Calculated properties

At the transition-state theory on rev-vdW-DF2//r2SCAN+rVV10 level, the reaction [C4H9Si]H* + Ru(EtCp)2 → [C4H9Si]Ru(EtCp)* + EtCpH (Ru(EtCp)2 = bis(ethylcyclopentadienyl)ruthenium) at a full inhibitor layer of butylsilane (bound by SiH3(nBu) → SiC4H10* + H2; 6.3 per nm²), less one molecule per cell, on bare Ru(0001) (1.57 nm² cell, gas at 10 Pa) (remark: not checked against measurements; from a constrained structure, not a true saddle; the reference layer relaxed to a lower form; with estimated vibrations) shows a log k (base 10, k in s⁻¹) for the surface reaction from the adsorbed state at 250 °C of -70.1.
According to transition-state theory on HSE06-D3(BJ)//r2SCAN+rVV10, the reaction N-H* + HfCl4 → N-HfCl3* + HCl at a full inhibitor layer of pinacolborane (bound by HBpin + H* → BC6H12O2* + H2; 1.7 per nm²), less one molecule per cell, on a-Si<sub>3</sub>N<sub>4</sub> slab terminated by NH<sub>2</sub> (4.3 nm⁻²) and NH (4.3 nm⁻²) (1.16 nm² supercell, gas pressure 10 Pa) (remark: not checked against measurements; its edge-sharing tetrahedra may be unusually reactive; one patch of a glass that a learned potential made; the slab has a lower form; with estimated vibrations) has an Arrhenius activation energy of the surface reaction starting from the adsorbed state at 250 °C of 0.87 eV, a log k (base 10, k in s⁻¹) for the surface reaction from the adsorbed state at 250 °C of 4.8, a log10 of the back-reaction rate constant in s⁻¹ at 250 °C of 11.0, an Arrhenius activation energy for desorption of the gaseous product at 250 °C of 0.53 eV, a 250 °C desorption rate constant of the gaseous product, as log10(k/s⁻¹) of 10.7 and a lg of the reactive collision probability at the surface at 250 °C of 0.0.
At the optB88-vdW//r2SCAN+rVV10 level, the reaction Mo(CO)6 → Mo(CO)5* + CO* (and then CO leaves to the gas) on Cu(100), with half a layer of Cl in fourfold hollows (c(2×2)) (1.01 nm² cell) (remark: r2SCAN+rVV10 missed its lab check on barriers) shows an E<sub>TS</sub> − E<sub>IS</sub>, with the adsorbed state as initial state (IS) of 1.39 eV and a ΔE‡ relative to the separated reactants of 0.90 eV.
At the transition-state theory on optB88-vdW//r2SCAN+rVV10 level, the reaction HfCl4 → HfCl3* + Cl* at a full inhibitor layer of butanethiol (bound by BuSH + OH* → C4H9S* + H2O; 5.5 per nm²) on ZnO(0001) (wurtzite, hydroxylated, bridging OH 5.6/nm²) (1.44 nm² supercell, gas pressure 10 Pa) (remark: not checked against measurements; a higher saddle may lie on the way; an unconfirmed saddle; other bonds change too; the polar slab has an unscreened field; with estimated vibrations) shows a log k (base 10, k in s⁻¹) for the surface reaction from the adsorbed state at 250 °C of -13.1.
At the transition-state theory on r2SCAN+rVV10 level, the reaction Mo(cht)(CO)2* + H2 → MoH(cht)(CO)2* + H* (with that H on an atom that held the fragment, with further changes of bonds) on Mo(cht)(CO)<sub>2</sub>*-decorated amorphous HfO<sub>2</sub> (6.7 OH per nm²), made by Mo(cht)(CO)<sub>3</sub> → Mo(cht)(CO)<sub>2</sub>* + CO (1.19 nm² supercell, gas pressure 10 Pa) (remark: not checked against measurements; one patch of a glass that a learned potential made; other bonds change too; the precursor's own reaction is doubtful; the product can fall back, so it assumes a further step that takes 1 s; the reference surface relaxed to a lower form; the saddle may be that of another motion; the surface rearranged as it relaxed; with estimated vibrations) shows a log10(r<sub>net</sub> / s⁻¹) per site at 150 °C, competing reactions neglected of -17.8, a log10(r<sub>net</sub> / s⁻¹) per site at 250 °C, competing reactions neglected of -16.4, a log10(r<sub>net</sub> / s⁻¹) per site at 350 °C, competing reactions neglected of -15.5 and a log10(r<sub>net</sub> / s⁻¹) per site at 450 °C, competing reactions neglected of -14.8.
According to transition-state theory on rev-vdW-DF2//r2SCAN+rVV10, (1,3-cyclohexadiene)(p-cymene)ruthenium adsorbed on a full inhibitor layer of acetic acid (bound by AcOH → C2H3O2* + ½ H2; 5.6 per nm²) on bare TiN(100) (1.78 nm² cell, gas at 10 Pa) (remark: not checked against measurements; with estimated vibrations) has a log10 of the fractional coverage of physisorbed or chemisorbed intact molecules in equilibrium with the gas at 250 °C, not counting reactions of -11.1.
According to transition-state theory on optB88-vdW//r2SCAN+rVV10, the reaction O-H* + Ru(tmm)(CO)3 → O-Ru(CO)3(tmm·H)* (Ru(tmm)(CO)3 = tricarbonyl(trimethylenemethane)ruthenium) at a full inhibitor layer of phenylphosphonic acid (bound by PhPO3H2 + OH* → PC6H6O3* + H2O; 3.4 per nm²) on amorphous SiO<sub>2</sub> with 4.1×10¹⁴ OH/cm² (1.45 nm² supercell, gas pressure 10 Pa) (remark: not checked against measurements; a surface atom is drawn up, over an unknown barrier; from a constrained structure, not a true saddle; one patch of a glass that a learned potential made; the slab has a lower form; with estimated vibrations) has a log k (base 10, k in s⁻¹) for the surface reaction from the adsorbed state at 250 °C of -33.9.
At the HSE06-D3(BJ)//r2SCAN+rVV10 level, the reaction N-H* + Hf(NEtMe)4 → N-Hf(NEtMe)3* + HNEtMe (Hf(NEtMe)4 = tetrakis(ethylmethylamido)hafnium) on Si(100)-(2×1), with one NH2 and one H on each dimer, and every NH2 on the same side of the row (1.18 nm² cell) (remark: not checked against measurements) shows an adsorbed-product state energy with respect to the isolated reactants of -1.37 eV, an energy of the separated products relative to the separated reactants of -0.77 eV and an energy required to desorb the gaseous product of 0.60 eV.